According to r2SCAN+rVV10, monolayer GaSe-type AlS on a polar monolayer of CuInP2S6 (√3×√3 on 1×1 cells, rotated by 30°, the polar layer strained to fit, as the polar layer's dipole switches from away from GaSe-type AlS to toward it) (remark: not checked against measurements) has a change in energy of -1.74 meV/Å², a change in the electrostatic potential step (vacuum above minus below) of 1.056 V, a change in the conduction band offset (GaSe-type AlS's edge minus the polar layer's) of -0.628 eV and a change in the mean electrostatic potential at GaSe-type AlS's atoms relative to the polar layer's of 0.572 V. At the transition-state theory on rev-vdW-DF2//r2SCAN+rVV10 (no better than guessing on published processes) level, the initial uptake of MoO2Cl2 after the inhibitor butanethiol (100 Pa; a full layer wherever it stays) on TiN(111), with a full layer of NH in the places of the next N versus amorphous HfO2 with 6.7 OH per nm² (precursor at 10 Pa) (remark: this method missed its lab check on sticking probabilities; first steps on ideal surfaces, not a film's selectivity; one patch of a glass that a learned potential made; the limits are for a further step that takes 1 s or no time; this approach missed its lab check on selectivity) shows a lower limit of log10 of the uptake rate on NH-covered TiN over that on HfO2 (250 °C) of -6.0 and a upper limit of log10 of the uptake rate on NH-covered TiN over that on HfO2 (250 °C) of 0.9. At the B3LYP-D4/C-PCM with 12 explicit outer waters level, the [Ru(C4H5O6)(H2O)4]²⁺ complex in water (octahedral, doublet, ligand bound by 1 alcohol O and 1 carboxyl O, protonated at alcohol O and carboxyl O ×2; ligand, in any protonation state: L-tartrate) shows a mean bond length from Ru to the ligand's alcohol O of 1.940 Å, a mean bond length from Ru to the ligand's carboxyl O of 2.080 Å, a mean bond length from Ru to water of 2.078 Å, a number of hydrogen bonds donated to the outer waters of 10 and a number of hydrogen bonds accepted from the outer waters of 2. According to r2SCAN, the interstitial-interstitial H–N complex in Mo (Im-3m, No. 229) (108-site supercell, 3.89 Å apart, sharing 1 host neighbour, H beside 4 Mo, N beside 6 Mo) has a change in the relaxation volume on pairing of -0.1 Å³, a largest displacement of a host atom of 0.37 Å, a Bader charge of H of -0.54 e, a shortest H-Mo distance of 1.82 Å, a Bader charge of N of -1.52 e and a shortest N-Mo distance of 1.94 Å. According to ωB97M-V//r2SCAN+rVV10, AlHMe2 adsorbed on bare Ge(100), with buckled dimers (p(2×2)) (coverage 0.78 per nm², reacted: split into AlC2H6 (on Ge) and H (on Ge), 1 Al-H bond opened) (remark: the same calculation in r2SCAN+rVV10 missed its lab check; counts from the monomer, though the vapour can be largely dimers; other products may be lower) has a reactive adsorption energy from the gas (negative if exothermic) of -2.01 eV. At the transition-state theory on r2SCAN+rVV10 level, the reaction Hf(OtBu)4 → C16H35HfO4* + H* (by C-H scission; Hf(OtBu)4 = tetrakis(tert-butoxo)hafnium) at a full inhibitor layer of pyridine (bound by pyridine → C5H4N* + ½ H2; 4.7 per nm²) on clean Cu(111) surface (1.48 nm² cell, gas at 10 Pa) (remark: not checked against measurements; a higher saddle may lie on the way; assumes that the H is carried off; the inhibitors move aside, over an unknown barrier; with estimated vibrations) shows a log10 of the net rate per site in s⁻¹, ignoring competing reactions (150 °C) of -32.1, a log10 of the net rate per site in s⁻¹, ignoring competing reactions (250 °C) of -27.0 and a log10 of the net rate per site in s⁻¹, ignoring competing reactions (350 °C) of -23.5. At the r2SCAN level, brittle cleavage parallel to the (111) crystallographic plane of BaF2 (Fm-3m, No. 225) (fluorite-type structure, cut between atomic planes 1.79 Å apart, with F outermost on both sides) shows a traction (at a rigid opening of 0.15 Å) of 4.17 GPa, a traction (at a rigid opening of 0.3 Å) of 5.77 GPa, a traction (at a rigid opening of 0.45 Å) of 6.04 GPa, a traction (at a rigid opening of 0.6 Å) of 5.64 GPa, a traction (at a rigid opening of 0.8 Å) of 4.77 GPa and a traction (at a rigid opening of 1.05 Å) of 3.46 GPa. At the r2SCAN level, Sb-doped Si3Ge (P-4m2, 2.08% of Si sites substituted, 7.5×10²⁰ cm⁻³) (ordered alloy, periodic array of neutral dopants, site beside 2 Si and 2 Ge, at the undoped r2SCAN lattice, site symmetry mm2, no spin-orbit coupling) (remark: not checked against measurements; another form is close in energy, and other methods may prefer it) shows a Fermi level above the conduction band edge (undoped host with as many electrons in rigid bands) of 0.403 eV and a density of states at the Fermi level (undoped host with as many electrons in rigid bands) of 4.2e+21 per eV per cm³. At the r2SCAN + SOC + Boltzmann transport with a constant mean free path level, CsCl-type MgTl (r2SCAN structure) (remark: the same calculation in r2SCAN missed its lab check) shows an apparent carrier density from the size of the mean Hall coefficient at 295 K of 10.0 ×10²² cm⁻³ and a Hall mobility at 295 K per nm of mean free path of 0.617 cm²/(V s). At the ωB97M-V//ωB97X-D3(BJ) level, gaseous HfCp2Cl⁻ (anion of: chlorobis(cyclopentadienyl)hafnium) shows a ground-state spin multiplicity of 1. According to PBEsol on HSE06 geometries, the P(N) defect in wurtzite GaN (charge +1, spin 1/2, about C1 symmetry) has a net spin on all the Ga atoms of 0.07 electrons, a net spin on all the N atoms of 0.73 electrons and a net spin on all the P atoms of 0.20 electrons. According to PBEsol + Boltzmann transport with a constant mean free path, CsRh2As2 (I4/mmm, No. 139) (r2SCAN structure) (remark: not checked against measurements) has a transverse orbital magnetoresistance Δρ/ρ (averaged over three axes, with field times mean free path at 100 T nm) of 1.2 %, a transverse orbital magnetoresistance Δρ/ρ (averaged over three axes, with field times mean free path at 1000 T nm) of 37 %, a longitudinal orbital magnetoresistance Δρ/ρ (averaged over three axes, with field times mean free path at 100 T nm) of 0.20 % and a longitudinal orbital magnetoresistance Δρ/ρ (averaged over three axes, with field times mean free path at 1000 T nm) of 8.6 %. At the RPBE//rev-vdW-DF2 level, PF3 on Al/Ni-terminated NiAl(110) with 4.9 preadsorbed Al(CH3) per nm² (1.64 nm² cell) (remark: the same calculation in rev-vdW-DF2 missed its lab check on clean surfaces; the clean surface's cell may differ in width) shows a change in adsorption energy from the clean surface (positive if weaker) of 0.24 eV. At the ωB97M-V//r2SCAN+rVV10 level, the reaction SiH2Cl* + H* → SiH2* + HCl(g) (elimination from an adsorbed fragment; the group's Cl leaves with the other site's H, and its Si atom bonds to that site) at two bonded surface atoms (Si-SiH2Cl and Si-H) on otherwise H-covered Si(110) (1.25 nm² cell) (remark: not checked against measurements) shows a reaction energy (to the separated products) of 2.65 eV, a reaction energy (to the adsorbed products, before desorption) of 2.47 eV and a desorption energy of the gaseous product of 0.18 eV. At the optB88-vdW//rev-vdW-DF2 level, SiHBr3 adsorbed on the W(110) surface (remark: the same calculation in rev-vdW-DF2 missed its lab check on binding energies; some starts fell apart, so it may be short-lived) shows a harmonic free energy of adsorption at 10 Pa (200 °C) of 0.34 eV, a harmonic free energy of adsorption at 10 Pa (300 °C) of 0.59 eV and a harmonic free energy of adsorption at 10 Pa (400 °C) of 0.84 eV. According to r2SCAN, a threefold-coordinated N with a dangling bond (bonded to three Ga) near Si3N4/GaN interfaces on polar GaN faces (1.1 Å into the GaN from interface 2, the N face, (000-1), of GaN against Si3N4) (remark: one site in one model; shallow levels aren't counted) has a stable charge with the Fermi level at the VBM of GaN of 0.00 e and a stable charge with the Fermi level at the CBM of GaN of -1 e.